Relaxed structures from a DFT study of interstitial Li at the perfect screw dislocation in InP (F-43m)

They can include metastable forms and reference structures, such as a clean host or a free molecule. Learned potentials proposed many of the starting structures, and made any amorphous part.

The defect in the dipole's cell (In288LiP288, charge +1), relaxed in r2SCAN:
577
Lattice="22.1075 -20.4519 2.0873 21.4886 20.4519 -2.0897 0 0 16.707" pbc="T T T"
In 31.309 10.653 -1.025
P 14.398 9.719 -0.79
P 28.891 9.851 -0.792
In 14.391 7.163 -0.698
P 26.485 6.429 -0.602
P 21.647 9.805 -0.565
In 16.804 10.589 -0.631
In 24.054 10.679 -0.609
P 16.804 13.146 -0.599
In 26.458 14.112 -0.634
P 19.249 6.376 -0.538
In 21.654 7.248 -0.518
P 24.049 13.236 -0.536
In 19.208 14.019 -0.506
In 19.278 3.824 -0.378
P 19.189 16.574 -0.342
In 21.587 17.459 -0.321
In 17.099 0.407 -0.041
In 42.381 0.414 0.029
P 21.499 20.006 -0.02
In 6.023 0.499 0.11
In 31.249 0.536 0.197
P 26.747 -3.802 0.417
In 14.698 -3.071 0.416
P 5.917 3.037 0.42
In 37.481 3.7 0.444
In 29.159 -2.928 0.517
P 35.009 2.86 0.648
P 12.347 -4.043 0.743
In 8.326 3.85 0.683
In 12.282 -6.559 0.822
Li 34.99 5.431 0.752
P 8.328 6.416 0.789
P 31.629 -7.217 0.866
In 32.492 7.27 0.927
P 10.748 9.777 1.025
P 32.546 9.813 1.034
In 10.746 7.211 1.137
P 9.836 -7.245 1.187
In 34.027 -6.375 1.241
P 33.989 -3.777 1.342
In 30.112 3.959 1.323
P 30.089 6.491 1.256
In 13.172 10.585 1.256
In 27.684 10.706 1.329
P 13.229 2.89 1.385
P 15.615 6.337 1.426
P 27.694 13.267 1.418
P 11.149 -0.612 1.525
In 18.024 7.202 1.535
In 25.274 7.284 1.492
P 18.018 9.76 1.472
P 25.275 9.841 1.468
In 20.425 10.631 1.525
In 15.579 14 1.471
P 4.943 -3.783 1.648
In 36.427 -3.032 1.635
In 7.34 -2.874 1.569
P 27.735 3.015 1.631
In 15.626 3.779 1.588
P 22.871 6.406 1.577
P 20.417 13.188 1.581
In 22.822 14.063 1.572
P 20.492 2.966 1.742
In 22.889 3.85 1.734
P 22.791 16.616 1.75
P 36.251 -0.475 1.973
In 13.458 0.383 2.008
In 27.696 0.45 1.98
P 18.198 -0.466 2.116
P 25.326 -0.419 2.067
In 20.589 0.423 2.065
In 38.701 0.371 2.093
In 2.388 0.456 2.086
P 7.237 -0.354 2.176
P 20.812 -17.489 2.408
In 23.215 -16.599 2.416
P 23.096 -3.838 2.396
In 18.282 -3.013 2.39
P 15.882 -3.891 2.531
In 25.497 -2.954 2.453
P 38.664 2.912 2.524
In 4.721 3.878 2.526
P 23.18 -14.045 2.569
In 18.349 -13.252 2.609
In 25.591 -13.174 2.649
In 20.737 -9.824 2.618
P 20.723 -7.267 2.563
In 23.132 -6.391 2.572
P 15.899 -14.143 2.717
P 18.319 -10.698 2.671
P 25.588 -10.614 2.676
P 28.001 -7.18 2.728
In 15.894 -6.443 2.669
P 30.458 -3.759 2.716
In 11.036 -3.016 2.702
In 27.997 -9.739 2.82
P 9.552 3.125 2.844
In 13.483 -9.846 2.886
P 13.488 -7.297 2.926
In 30.423 -6.334 2.913
In 33.737 3.725 2.918
P 33.806 6.332 2.927
In 9.484 0.59 3.094
In 31.268 0.566 3.147
In 31.316 10.683 3.166
P 35.283 -7.309 3.306
In 8.622 -6.327 3.321
P 11.983 6.347 3.277
P 31.311 3.108 3.397
In 11.988 3.775 3.398
In 28.886 7.301 3.395
P 14.381 9.761 3.391
P 28.901 9.856 3.396
P 8.662 -3.755 3.52
In 32.831 -3.029 3.532
In 14.392 7.197 3.482
In 16.796 10.605 3.544
In 26.456 14.1 3.537
P 19.241 6.357 3.64
P 26.487 6.437 3.577
P 21.644 9.794 3.611
In 24.051 10.669 3.57
P 16.788 13.166 3.574
P 24.049 13.225 3.639
P 37.677 -3.892 3.696
P 16.851 2.919 3.725
In 26.511 3.881 3.704
In 21.646 7.237 3.658
In 19.197 14.03 3.673
In 40.08 -3.024 3.841
In 3.703 -2.949 3.782
P 24.114 3.005 3.833
In 19.258 3.8 3.803
P 19.167 16.587 3.839
In 21.569 17.47 3.862
P 40 -0.473 4.118
P 29.023 -0.365 4.057
In 16.892 0.383 4.141
In 24.18 0.459 4.147
P 3.535 -0.415 4.167
P 21.804 -0.441 4.165
In 35.254 0.366 4.23
In 42.394 0.416 4.166
P 21.463 20.017 4.168
P 14.454 -0.486 4.254
In 5.907 0.457 4.252
P 24.427 -17.451 4.486
In 19.588 -16.654 4.522
P 19.497 -3.87 4.487
In 21.895 -2.986 4.466
In 19.524 -6.42 4.65
P 26.735 -3.786 4.589
In 14.632 -3.03 4.592
P 5.943 3.019 4.6
P 19.546 -14.096 4.684
P 26.801 -14.02 4.743
In 21.962 -13.21 4.662
P 21.952 -10.653 4.709
P 17.118 -7.292 4.743
P 24.356 -7.22 4.68
In 29.134 -2.887 4.669
P 32.944 -0.618 4.711
In 37.429 3.775 4.655
In 17.134 -9.841 4.78
In 24.366 -9.779 4.751
In 26.767 -6.345 4.782
In 14.756 -13.22 4.908
In 29.21 -13.169 4.931
P 14.717 -10.69 4.938
P 29.206 -10.614 4.924
P 12.192 -3.774 4.892
P 35.037 2.875 4.884
In 8.326 3.965 4.906
P 31.633 -7.251 5.045
In 12.228 -6.364 4.993
P 8.314 6.497 4.979
In 32.533 7.223 5.108
In 31.628 -9.81 5.159
P 10.75 9.79 5.205
P 32.547 9.782 5.197
In 10.753 7.227 5.313
P 9.83 -7.208 5.371
In 34.08 -6.57 5.409
P 30.123 6.415 5.438
P 34.142 -4.05 5.491
In 13.171 10.592 5.474
In 27.673 10.707 5.505
P 13.211 2.828 5.596
In 30.105 3.849 5.566
P 15.607 6.315 5.596
P 18.016 9.756 5.64
P 25.27 9.832 5.646
P 27.674 13.259 5.6
In 7.364 -2.921 5.72
In 18.016 7.194 5.708
In 25.27 7.274 5.674
In 20.424 10.63 5.698
P 20.422 13.189 5.749
In 15.58 13.986 5.669
In 22.829 14.068 5.744
P 4.952 -3.799 5.817
In 36.495 -3.085 5.815
P 27.704 3.035 5.813
In 15.612 3.75 5.774
P 22.866 6.406 5.753
P 20.495 2.966 5.914
In 22.893 3.852 5.904
P 22.806 16.624 5.914
In 9.46 0.553 6.045
In 27.813 0.495 6.123
P 18.192 -0.478 6.212
P 36.568 -0.542 6.182
P 25.414 -0.397 6.245
In 20.574 0.419 6.203
P 7.121 -0.415 6.303
In 38.9 0.395 6.274
In 2.37 0.455 6.299
In 13.353 0.346 6.441
In 18.267 -3.021 6.548
P 20.809 -17.491 6.583
In 23.21 -16.605 6.587
P 23.114 -3.825 6.584
In 25.515 -2.935 6.64
P 23.18 -14.05 6.741
P 20.733 -7.256 6.748
P 15.87 -3.905 6.662
P 38.687 2.925 6.683
In 4.715 3.877 6.677
In 18.354 -13.239 6.8
In 25.59 -13.175 6.825
In 20.746 -9.811 6.801
In 15.89 -6.456 6.831
In 23.142 -6.381 6.755
P 15.945 -14.119 6.936
P 18.335 -10.685 6.86
P 25.581 -10.619 6.851
P 27.986 -7.205 6.898
P 30.407 -3.799 6.855
In 13.476 -9.847 7.039
In 27.995 -9.764 6.991
P 13.475 -7.297 7.024
P 32.941 -0.616 6.973
P 9.541 2.987 6.973
In 30.401 -6.359 7.076
In 11.04 -3.125 7.135
In 33.73 3.777 7.059
P 33.77 6.345 7.135
In 31.315 10.645 7.338
P 11.968 6.34 7.449
In 8.601 -6.347 7.516
In 32.835 -3.135 7.453
In 11.939 3.774 7.55
In 28.889 7.299 7.537
P 35.274 -7.303 7.565
P 11.148 -0.611 7.617
P 31.335 2.99 7.619
P 14.398 9.718 7.564
P 28.893 9.848 7.561
P 8.612 -3.791 7.735
In 14.391 7.163 7.656
In 16.804 10.588 7.722
In 24.055 10.678 7.746
In 26.458 14.111 7.721
P 19.25 6.376 7.816
P 26.491 6.428 7.753
In 21.655 7.248 7.837
P 21.647 9.805 7.789
P 16.804 13.145 7.754
P 24.049 13.236 7.818
In 19.208 14.019 7.847
P 37.67 -3.911 7.922
In 3.719 -2.936 7.95
P 16.884 2.934 7.905
In 26.5 3.872 7.912
In 40.066 -3.027 8.038
P 24.101 3.002 8.012
In 19.279 3.824 7.975
P 19.189 16.574 8.009
In 21.587 17.46 8.032
In 35.146 0.334 8.142
P 3.623 -0.398 8.341
P 21.768 -0.435 8.33
P 28.915 -0.417 8.282
In 17.099 0.407 8.313
In 24.161 0.454 8.289
P 21.5 20.006 8.331
P 14.768 -0.531 8.405
P 39.994 -0.482 8.375
In 42.377 0.416 8.383
In 6.023 0.499 8.464
In 31.251 0.55 8.542
In 21.876 -2.98 8.637
P 24.419 -17.448 8.664
In 19.596 -16.634 8.7
P 19.475 -3.863 8.659
In 21.977 -13.206 8.84
In 19.508 -6.417 8.825
P 26.748 -3.8 8.77
In 14.698 -3.07 8.771
P 5.918 3.037 8.774
In 37.411 3.746 8.807
P 19.57 -14.083 8.864
P 26.804 -14.017 8.92
P 21.961 -10.651 8.886
In 24.371 -9.779 8.93
P 17.098 -7.287 8.922
P 24.36 -7.224 8.86
In 29.16 -2.925 8.869
In 14.696 -13.25 9.037
In 17.108 -9.843 8.956
In 26.77 -6.355 8.959
P 35.012 2.821 8.997
In 8.327 3.85 9.037
In 29.207 -13.146 9.14
P 14.69 -10.69 9.113
P 29.212 -10.591 9.114
P 12.346 -4.042 9.097
P 8.327 6.416 9.142
P 31.629 -7.218 9.219
In 12.282 -6.557 9.18
In 31.639 -9.787 9.341
In 32.546 7.233 9.277
P 10.748 9.777 9.379
P 32.551 9.792 9.388
P 9.837 -7.25 9.541
In 10.745 7.211 9.491
In 34.026 -6.376 9.595
P 30.112 6.496 9.609
In 13.171 10.585 9.61
P 33.989 -3.779 9.695
P 13.229 2.891 9.738
In 30.113 3.964 9.687
In 27.689 10.703 9.683
P 15.615 6.337 9.78
In 25.279 7.283 9.846
P 18.018 9.76 9.826
P 25.278 9.84 9.821
P 27.695 13.265 9.772
In 15.581 13.995 9.827
In 7.34 -2.875 9.924
P 11.149 -0.612 9.879
In 15.626 3.779 9.942
P 22.874 6.406 9.93
In 18.023 7.202 9.888
In 20.425 10.631 9.879
P 20.417 13.188 9.934
In 22.822 14.063 9.926
P 4.942 -3.783 10.002
In 36.43 -3.042 9.991
P 27.736 3.016 9.987
P 20.491 2.967 10.095
In 22.889 3.85 10.087
P 22.791 16.616 10.103
P 36.255 -0.493 10.325
In 27.698 0.452 10.334
P 25.328 -0.418 10.421
In 13.458 0.384 10.362
In 20.59 0.423 10.419
In 38.693 0.38 10.443
In 2.388 0.456 10.439
P 18.198 -0.466 10.47
P 7.237 -0.355 10.53
P 23.098 -3.836 10.749
In 18.282 -3.013 10.744
P 20.809 -17.487 10.763
In 23.211 -16.598 10.77
In 25.499 -2.953 10.806
P 23.185 -14.044 10.923
P 20.726 -7.265 10.917
In 23.133 -6.389 10.926
P 15.882 -3.891 10.884
P 38.65 2.921 10.859
In 4.721 3.878 10.88
In 18.333 -13.257 10.964
In 25.593 -13.174 11.003
P 18.328 -10.699 11.025
P 25.589 -10.614 11.03
In 20.738 -9.821 10.972
In 15.893 -6.443 11.023
P 15.921 -14.14 11.072
P 28.002 -7.178 11.082
P 30.458 -3.757 11.069
In 11.035 -3.015 11.056
In 13.483 -9.849 11.245
In 27.998 -9.738 11.173
P 9.552 3.126 11.197
In 33.775 3.764 11.179
P 13.488 -7.298 11.281
In 30.424 -6.333 11.266
P 33.785 6.335 11.306
In 9.484 0.591 11.447
In 31.272 0.583 11.493
In 31.326 10.671 11.513
P 11.982 6.347 11.631
P 35.283 -7.31 11.66
In 8.624 -6.331 11.676
P 31.346 3.12 11.745
In 28.897 7.297 11.741
P 14.381 9.761 11.745
In 11.988 3.775 11.751
In 14.392 7.197 11.835
P 28.906 9.854 11.75
P 8.663 -3.758 11.874
In 32.831 -3.027 11.884
P 26.494 6.438 11.93
In 16.796 10.604 11.898
In 24.051 10.668 11.922
P 16.789 13.164 11.93
In 26.456 14.1 11.89
P 19.241 6.357 11.993
In 21.646 7.237 12.01
P 21.644 9.794 11.965
P 24.049 13.225 11.992
In 19.197 14.03 12.026
P 37.681 -3.899 12.052
In 3.703 -2.949 12.136
P 16.851 2.919 12.078
In 26.509 3.882 12.057
In 40.081 -3.025 12.192
P 24.112 3.005 12.187
In 19.258 3.8 12.156
P 19.168 16.587 12.192
In 21.57 17.469 12.215
P 29.029 -0.358 12.41
P 40.003 -0.473 12.462
P 3.535 -0.415 12.52
P 21.804 -0.442 12.519
In 16.892 0.383 12.495
In 42.396 0.416 12.518
In 24.18 0.459 12.5
P 21.464 20.017 12.52
P 14.454 -0.486 12.608
In 35.252 0.357 12.567
In 5.907 0.457 12.605
P 24.428 -17.45 12.838
P 19.496 -3.872 12.84
In 21.894 -2.987 12.819
In 19.574 -16.651 12.871
P 26.738 -3.784 12.943
In 14.632 -3.03 12.945
P 19.556 -14.093 13.033
In 21.965 -13.209 13.016
P 24.358 -7.218 13.034
In 19.521 -6.424 13.002
In 29.136 -2.88 13.021
P 5.943 3.019 12.953
In 37.43 3.774 12.995
P 26.801 -14.019 13.098
P 21.956 -10.652 13.062
In 17.122 -9.852 13.125
In 24.367 -9.777 13.104
P 17.116 -7.299 13.095
In 26.768 -6.343 13.136
P 32.94 -0.614 13.062
In 14.71 -13.275 13.186
P 12.191 -3.774 13.246
P 35.033 2.876 13.184
In 29.21 -13.169 13.285
P 14.715 -10.725 13.285
P 29.207 -10.613 13.278
In 12.227 -6.364 13.345
In 8.326 3.965 13.259
P 8.315 6.498 13.333
P 31.633 -7.249 13.398
In 32.526 7.22 13.417
In 31.628 -9.809 13.513
P 10.75 9.791 13.559
P 32.549 9.777 13.559
P 9.832 -7.216 13.725
In 10.754 7.228 13.667
In 34.081 -6.568 13.762
P 34.143 -4.047 13.844
P 30.124 6.415 13.798
In 13.171 10.593 13.827
P 13.211 2.828 13.949
In 30.106 3.847 13.894
P 15.607 6.315 13.949
In 27.673 10.706 13.855
In 25.269 7.274 14.023
P 18.016 9.755 13.994
P 25.27 9.832 13.999
P 27.675 13.259 13.953
In 15.579 13.988 14.023
In 7.364 -2.921 14.072
In 15.612 3.749 14.128
P 22.866 6.406 14.106
In 18.016 7.194 14.061
In 20.425 10.63 14.051
P 20.422 13.189 14.103
In 22.829 14.068 14.097
P 4.952 -3.8 14.171
In 36.497 -3.086 14.166
P 27.705 3.036 14.164
P 20.494 2.966 14.267
In 22.892 3.852 14.257
P 22.806 16.624 14.268
In 9.46 0.553 14.399
P 36.571 -0.537 14.525
In 27.813 0.497 14.474
P 18.192 -0.479 14.566
P 25.415 -0.396 14.599
In 20.573 0.419 14.556
In 38.91 0.382 14.62
P 7.121 -0.415 14.657
In 2.371 0.455 14.652
In 13.353 0.346 14.794
P 20.809 -17.49 14.927
In 23.21 -16.605 14.938
P 23.114 -3.826 14.937
In 18.266 -3.022 14.901
P 15.87 -3.907 15.015
In 25.515 -2.935 14.993
P 38.703 2.917 15.013
In 4.716 3.877 15.03
P 23.181 -14.049 15.097
In 18.347 -13.241 15.136
P 20.733 -7.257 15.1
In 23.142 -6.381 15.107
P 15.936 -14.119 15.246
In 25.59 -13.174 15.181
P 18.333 -10.686 15.207
P 25.582 -10.618 15.205
In 20.745 -9.812 15.151
In 15.889 -6.458 15.18
P 30.41 -3.795 15.209
In 27.996 -9.763 15.345
P 27.987 -7.203 15.252
P 32.943 -0.61 15.325
P 9.541 2.987 15.327
In 33.703 3.708 15.323
In 13.477 -9.854 15.368
P 13.475 -7.302 15.374
In 30.403 -6.357 15.429
In 11.04 -3.125 15.488
P 33.759 6.33 15.484
In 32.838 -3.135 15.808
P 11.968 6.34 15.802
P 35.274 -7.302 15.918
In 8.601 -6.348 15.865
In 11.939 3.774 15.903
In 28.878 7.303 15.882
P 11.148 -0.611 15.97
P 31.322 2.972 15.959
P 8.612 -3.792 16.088
P 37.67 -3.908 16.276
In 3.719 -2.936 16.303
P 16.883 2.934 16.259
In 26.499 3.873 16.262
In 40.068 -3.031 16.392
P 24.1 3.002 16.364
In 35.152 0.321 16.488
P 28.911 -0.42 16.635
In 24.16 0.454 16.642
P 39.996 -0.484 16.728
P 3.622 -0.398 16.695
P 21.767 -0.435 16.684
P 14.768 -0.532 16.759
P 24.419 -17.447 17.016
In 19.611 -16.635 17.048
P 19.474 -3.863 17.013
In 21.876 -2.98 16.99
P 19.559 -14.084 17.209
In 21.972 -13.206 17.192
P 21.958 -10.652 17.238
P 24.359 -7.225 17.213
In 19.509 -6.417 17.178
P 26.804 -14.017 17.274
In 14.714 -13.225 17.326
In 17.112 -9.84 17.3
In 24.369 -9.78 17.283
P 17.098 -7.286 17.274
In 26.769 -6.356 17.312
In 29.207 -13.145 17.495
P 14.688 -10.679 17.459
P 29.212 -10.591 17.467
In 31.64 -9.787 17.695
